Computed values

O8SiSnZn4 in I-4, fixed Zn4GeSiO8 cell by DFT-PBEsol (remark: doubtful) → harmonic mean of the directional hole effective masses 4.195 m_0
Se2Sn3Te in I4/mmm by PET-OMat-S (machine-learned potential) → formation enthalpy -0.37 eV atom⁻¹
θ-Al2O3 in C2/m, -0.8% biaxial strain in the (001) plane by DFT-PBE → harmonic mean of the directional hole effective masses 4.232 m_0, strain-induced change in total energy 1.495 meV/atom, mean biaxial stress (tension positive) -3.111 GPa
TiMo in Cmmm, at 4 GPa by revTPSS → density of states at the Fermi level 1.151 states/eV per atom, average band velocity magnitude at EF 4.523 10⁵ m/s
InPtRuSb in Cm, biaxially strained by +2.4% in the (001) plane by DFT-PBE → volume 20.3 Å³ per atom
1T-PtSe2 by DFT (LDA) → formation enthalpy -0.42 eV atom⁻¹
ScTeCl, sheet by DFT-PBEsol → valence band maximum below the vacuum level 6.92 eV
GeO6Ti2 in C222 by DFT-PBEsol → volume 18.8 Å³ per atom
LiO8Ti4Tl in F-43m by DFT-PBE → formation enthalpy -2.52 eV atom⁻¹
MgS4Zn3 in Pm, under uniaxial strain of +2.4% in the [010] direction by DFT-PBEsol → maximum first-shell S–neighbour separation r_max 2.445 Å, average Poisson strain -0.741 %
EuPbS2 in R-3m, biaxially strained by -3% in the (0001) plane by SevenNet-l3i5 (machine-learned potential) → volume 25.8 Å³ per atom
As4CsFe4Rb in Cmmm, (100) biaxial strain, ε∥ = -3.6%, ε⊥ = 0 by DFT-PBE → density of states at the Fermi level 0.790 states/eV per atom, spin polarisation in the vicinity of the Fermi level -66.29 %, maximum atom-resolved spin moment 0.964 μB, strain-induced change in total energy 21.29 meV/atom, mean biaxial stress (tension positive) -4.891 GPa
MoW in Pmm2, under uniaxial strain of +2.4% in the [010] direction by DFT-PBEsol → volume 15.7 Å³ per atom
Ba2NbO6Ti in P4/mmm, fixed Pb2TiNbO6 cell by DFT-PBE → ⟨dNN⟩ 2.170 Å, mean Ba-site bond distance (CN = 12) 2.850 Å
CdCs2H6Pb in Fm-3m by PBEsol+D3 → calculated bandgap 0.00 eV
HgZnGa4S8 in C2 by HSE06@PBE → calculated minimum direct energy gap 2.579 eV
Ti3AlGe in Pm-3m by DFT (r2SCAN) → D_calc 4.008 g/cc, ⟨dNN⟩ 2.519 Å, unit-cell edge length a 4.653 Å, mean Ge-site bond distance (CN = 6) 2.327 Å
Sn3SiC4 in P-43m by LAK → harmonic mean of the directional hole effective masses 0.503 m_0
Ga2TeSe in P-3m1, +3.6% biaxial strain in the (0001) plane by PBEsol+D3(BJ) → strain-induced change in total energy 18.77 meV/atom, mean biaxial stress (tension positive) 2.988 GPa
As4In5P in Cm by PBE+SOC (remark: doubtful: it includes the strain energy of another functional's geometry) → formation enthalpy -0.26 eV atom⁻¹
MnO3Zr in R-3, under uniaxial strain of +0.8% in the [1-100] direction by DFT-PBEsol (remark: doubtful) → harmonic mean of the directional hole effective masses 4.677 m_0
Ga2SeS in P63mc, +2% uniaxial strain along [1-100], other dimensions held by PBE+D3(BJ) → minimum optical phonon frequency ω_min at the Γ point (imaginary modes negative) 22.43 1/cm
tetragonal O2Zr, under uniaxial strain of -1.6% in the [100] direction by GW (G0W0@LDA) → calculated bandgap 5.75 eV [expt.: unstrained O2Zr (tetragonal, P42/nmc): band gap 5.8 eV]
Ge2NbSi2Ta in Cm by PET-OMAD-S (machine-learned potential) → formation enthalpy -0.41 eV atom⁻¹